DFT results

YAg₂Al (Fm3̄m), (1 1 0) surface plane, 9.5-Å-thick slab / GGA-PBEsol / E_vac − EF: 3.6 eV
CoAgAl₂ (I4̄m2), (1 0 0) surface plane, 9.1-Å-thick slab / DFT-LDA / E_vac − EF: 4.7 eV
SrInN, (100)-oriented film, around 10 Å in thickness, indices relative to the ordered structure's axes, outermost In exchanged for Li / HSE06 hybrid DFT (remark: doubtful: the run may have ended in a false, metastable or unconverged electronic or spin state) / E_vac − EF: 2.5 eV
ScMn2Ga4 (I4/mmm), (101) surface, 7.9 Å film / GGA-PBEsol / E_vac − EF: 4.7 eV
V3Mo2Ru (Cmmm), (010) surface, 19.2 Å film / SG4 / E_vac − EF: 4.5 eV
VCo₃Ni₄ (I4/mmm), (1 0 0) surface plane, 6.9-Å-thick slab / r2SCAN meta-GGA (remark: doubtful) / E_vac − EF: 4.5 eV
TiPt3Si6 (P3m1), (11-20) surface, 7.6 Å film / HSE06 hybrid DFT / E_vac − EF: 4.8 eV
Sc₃SeS₂ (Immm), (1 0 0) surface plane, 3.7-Å-thick slab / HSE12s / E_vac − EF: 3.0 eV
V₃Zn₂N (P4₁32), (0 0 1) surface plane, 4.9-Å-thick slab / r2SCAN meta-GGA / E_vac − EF: 4.1 eV
CaY2As2 (P4/mbm), (100) surface, 11.6 Å film / v2-sregTM / E_vac − EF: 3.7 eV
Ti₄BiN₂S (P6̄m2), (112̄0) surface plane, 8.0-Å-thick slab / GGA-PBEsol / E_vac − EF: 3.8 eV
ScSbTe (Pnma), (010) surface, 6.1 Å film / GGA-PBEsol / E_vac − EF: 4.5 eV
Pd₈Cu, (110)-oriented film, ~12 Å slab cut parallel to {100} of the cubic parent structure, with Ni occupying the outermost Pd sites / mBEEF / E_vac − EF: 4.3 eV
CePdAl₃ (I4mm), (1 0 0) surface plane, 8.5-Å-thick slab / r2SCAN+D3(BJ) / E_vac − EF: 4.1 eV
MgLaZnIn2 (I-4m2), (100) surface, 4.5 Å film / r2SCAN+rVV10 / E_vac − EF: 3.6 eV
NbCoCuIn (F4̄3m), (1 1 0) surface plane, 10.8-Å-thick slab / GGA-PBEsol / E_vac − EF: 4.5 eV
MgZrAl, (101̄0)-oriented film, approximately 14 Å thick, indexed in the unit cell of the ordered structure / GGA-PBEsol / E_vac − EF: 3.9 eV
ordered Mg₀.₈Zn₀.₂In (P1̄), (1 0 0) surface plane, 10.1-Å-thick slab / PBEsol+D3(BJ) / E_vac − EF: 3.8 eV
WRh₄Pt₄ (I4/mmm), (1 0 0) surface plane, 8.2-Å-thick slab / r2SCAN meta-GGA / E_vac − EF: 5.2 eV
BaAg₃In, (100)-oriented film, ≈8 Å thick, Ag → Cu substitution at the outermost Ag sites / HSEsol+SOC / E_vac − EF: 3.3 eV
IrCu₈ (I4/mmm), (1 0 0) surface plane, 7.6-Å-thick slab / HSE06 hybrid DFT / E_vac − EF: 4.3 eV
La₄AgAl (P4/mmm), (1 1 0) surface plane, 10.9-Å-thick slab / r2SCAN meta-GGA / E_vac − EF: 3.1 eV
Y₄N₃ (I4/mmm), (1 0 0) surface plane, 12.2-Å-thick slab / SOGGA / E_vac − EF: 2.3 eV
RuCoGaGe (F4̄3m), (1 1 0) surface plane, 8.3-Å-thick slab / HSEsol / E_vac − EF: 5.0 eV
Ag₂Zn₃Ga₂ (C2/m), (1 0 0) surface plane, 8.6-Å-thick slab / HSE06 hybrid DFT / E_vac − EF: 4.2 eV
Hf3Si (I-4), (110) surface, 7.6 Å film / HSE06 hybrid DFT / E_vac − EF: 3.4 eV
PdAgF₄, (100)-oriented film, t_film ≈ 11 Å, surface ∥ parent {110}_tet, Br replacing the outermost F / HSE03 / E_vac − EF: 5.8 eV
MnFe₃Ni (R3m), (112̄0) surface plane, 6.1-Å-thick slab / GGA-PBEsol (remark: doubtful) / E_vac − EF: 4.2 eV
Ta₂Au (Fmmm), (0 1 0) surface plane, 10.6-Å-thick slab / r2SCAN meta-GGA / E_vac − EF: 4.5 eV
L12 Pt3Ag (Pm-3m), (311) surface, 7.1 Å film / optB88-vdW / E_vac − EF: 5.3 eV
MgPd₈ (I4/mmm), (1 1 0) surface plane, 11.7-Å-thick slab / GGA-PBEsol / E_vac − EF: 5.1 eV
Co2CuSn4 (R-3m), (10-11) surface, 10.5 Å film / HSE06 hybrid DFT / E_vac − EF: 4.4 eV